Simulation summary

- tantalum tungsten boride TaW2B6 [R-3m], -1% [11-20] uniaxial strain: r²SCAN ⟨ε⊥⟩ 0.281 %